[DFT-HSE06] Sr2Zn2O2SeS in P3m1: calculated Eg^dir = 3.10 eV, bandgap calculated with spin–orbit coupling (SOC) = 2.97 eV, calculated minimum direct band gap with spin-orbit coupling = 2.97 eV
[DFT-HSE06] Gd₃La₁₃O₂₄ in P1: calculated Eg^dir = 5.12 eV
[DFT-r2SCAN] Na2HfSe2S in C2/m: calculated Eg^dir = 2.01 eV, bandgap calculated with spin–orbit coupling (SOC) = 1.91 eV
[DFT-HSE06] NaHfO₅As in C2/c: calculated Eg^dir = 5.01 eV, bandgap calculated with spin–orbit coupling (SOC) = 5.01 eV, calculated minimum direct band gap with spin-orbit coupling = 5.01 eV